DFT results

the 2D heterostructure PdSe2/WSeTe was studied in r2SCAN+rVV10 with HSE06 band edges, where its conduction-band offset (PdSe2 minus WSeTe) equals -0.418 eV.
Within r2SCAN+rVV10 with HSE06 band edges, the 2D heterostructure InSe/MoO3 (remark: unreliable, as it has next to no gap) is found to have a conduction-band offset (InSe minus MoO3) of 1.68 eV.
the 2D heterostructure MoSSe/WS2 was studied in r2SCAN+rVV10 with HSE06 band edges, where its conduction-band offset (MoSSe minus WS2) equals 0.137 eV.
Within r2SCAN+rVV10 with HSE06 band edges, GaS on In2Se3-oct is found to have a conduction-band offset (GaS minus In2Se3-oct) of 1.80 eV.
the 2D heterostructure PtSe2/PbI2 was studied in r2SCAN+rVV10 with HSE06 band edges, where its conduction-band offset (PtSe2 minus PbI2) equals 0.173 eV.
In2Se3-tet on GaSe was studied in r2SCAN+rVV10 with HSE06 band edges, where its conduction-band offset (In2Se3-tet minus GaSe) equals -0.622 eV.
Within r2SCAN+rVV10 with HSE06 band edges, the 2D heterostructure CaI2/CdI2 is found to have a conduction-band offset (CaI2 minus CdI2) of 1.11 eV.
Within r2SCAN+rVV10 with HSE06 band edges, the 2D heterostructure ZrNCl/CdI2 is found to have a conduction-band offset (ZrNCl minus CdI2) of -0.996 eV.
the 2D heterostructure BN/BiI3 was studied in r2SCAN+rVV10 with HSE06 band edges, where its conduction-band offset (BN minus BiI3) equals 3.59 eV.
Within r2SCAN+rVV10 with HSE06 band edges, the 2D heterostructure MoTeS/MoSSe is found to have a conduction-band offset (MoTeS minus MoSSe) of -1.04 eV.
Within r2SCAN+rVV10 with HSE06 band edges, the 2D heterostructure MoSe2/MgAl2Se4 is found to have a conduction-band offset (MoSe2 minus MgAl2Se4) of -0.519 eV.
Within r2SCAN+rVV10 with HSE06 band edges, SnSe2 on BiOBr is found to have a conduction-band offset (SnSe2 minus BiOBr) of -0.193 eV.
Within r2SCAN+rVV10 with HSE06 band edges, the 2D heterostructure Mg(OH)2/SnSe is found to have a conduction-band offset (Mg(OH)2 minus SnSe) of 2.08 eV.
Within r2SCAN+rVV10 with HSE06 band edges, the 2D heterostructure BiOI/GaS is found to have a conduction-band offset (BiOI minus GaS) of -1.25 eV.
the 2D heterostructure PtSSe/Mo0.5W0.5S2 was studied in r2SCAN+rVV10 with HSE06 band edges, where its conduction-band offset (PtSSe minus Mo0.5W0.5S2) equals 0.0789 eV.
the 2D heterostructure Mo0.25W0.75Se2/ZrSSe was studied in r2SCAN+rVV10 with HSE06 band edges, where its conduction-band offset (Mo0.25W0.75Se2 minus ZrSSe) equals 1.29 eV.
the 2D heterostructure PtSeS/PdS2 was studied in r2SCAN+rVV10 with HSE06 band edges, where its conduction-band offset (PtSeS minus PdS2) equals -0.484 eV.
the 2D heterostructure InOCl/WS2 was studied in r2SCAN+rVV10 with HSE06 band edges, where its conduction-band offset (InOCl minus WS2) equals -0.631 eV.
the 2D heterostructure ZrS2/GaSe was studied in r2SCAN+rVV10 with HSE06 band edges, where its conduction-band offset (ZrS2 minus GaSe) equals -1.62 eV.
the 2D heterostructure Ca(OH)2/WS2 was studied in r2SCAN+rVV10 with HSE06 band edges, where its conduction-band offset (Ca(OH)2 minus WS2) equals 2.80 eV.
the 2D heterostructure PtSSe/PtSTe was studied in r2SCAN+rVV10 with HSE06 band edges, where its conduction-band offset (PtSSe minus PtSTe) equals -0.0334 eV.
WS2 on In2Se3-oct was studied in r2SCAN+rVV10 with HSE06 band edges, where its conduction-band offset (WS2 minus In2Se3-oct) equals 1.45 eV.
the 2D heterostructure PbI2/MoSeTe was studied in r2SCAN+rVV10 with HSE06 band edges, where its conduction-band offset (PbI2 minus MoSeTe) equals -0.849 eV.
Within r2SCAN+rVV10 with HSE06 band edges, ZrSe2 on InSe is found to have a conduction-band offset (ZrSe2 minus InSe) of -0.827 eV.